Computed values

jadeite (AlNaO6Si2) was studied in DFT-PBE, where its average distance from Al to its 6 nearest neighbors equals 1.954 Å. YScAlN3 (space group P2/m) was studied in DFT-PBEsol, where its average distance from Al to its 6 nearest neighbors equals 2.153 Å. Within DFT-PBEsol, ordered AlTa0.5Nb0.5O4 (space group Cm) is found to have an average distance from Al to its 6 nearest neighbors of 1.915 Å. ordered Sc0.5Al0.5N (space group C2) was studied in DFT-PBE, where its average distance from Al to its 6 nearest neighbors equals 2.120 Å. Al3N5ScY (space group Imm2) was studied in DFT-PBE, where its average distance from Al to its 6 nearest neighbors equals 2.164 Å. ordered Sc0.25In0.25Al0.25Ga0.25N (space group P2/m) was studied in DFT-PBEsol, where its average distance from Al to its 6 nearest neighbors equals 2.114 Å and its average distance from Ga to its 6 nearest neighbors equals 2.118 Å. Al2GaN6Sc3 (space group C2/m) was studied in DFT-PBEsol, where its average distance from Al to its 6 nearest neighbors equals 2.141 Å and its average distance from Ga to its 6 nearest neighbors equals 2.199 Å. Within DFT-PBE, Al5C6Nb (space group C2/m) is found to have an average distance from Al to its 6 nearest neighbors of 2.152 Å.